Calculated properties

r2SCAN on r2SCAN+rVV10 geometries run on freestanding (111)-oriented film of cubic ZrO2 (P-43m, 5 cation layers thick), bare surfaces, constrained to its original symmetry (remark: not checked against measurements; keeps its phase only while its symmetry is held) finished: surface energy (mean of both faces) = 1.16 J/m², energy relative to the bulk monoclinic (P21/c) phase = 439.9 meV per cation, magnitude of the difference between its faces' vacuum levels = 0.07 eV
HSE06 on r2SCAN+rVV10 geometries run on slab model of the orthorhombic Pca21 HfO2 (100) surface (free-standing, 6 cation layers), polar axis along c, 1 O replaced by NH on each surface per 25 Å² cell (remark: not checked against measurements) finished: surface energy (mean of both faces, relative to the crystal and free NH3 and H2O at 0 K) = 2.15 J/m², energy relative to the bulk monoclinic (P21/c) phase and free NH3 and H2O at 0 K = 636.6 meV per cation, energy of the crystal that it was cut from relative to the bulk monoclinic (P21/c) phase = 72.4 meV per cation, energy change from the bare film (per O replaced by NH, taking up NH3 and giving off H2O, negative if favorable) = 0.981 eV